Calculated properties

formula & theory & remark & work of separation [J/m²] & work of adhesion (at most twice the metal's surface energy) [J/m²] \\
\hline
Pt$_{3}$Sn(111)/ZnO(10−10) interface & r²SCAN+rVV10 & this method failed a lab check: a work of adhesion's change between two substrates & 1.46 & 1.46 \\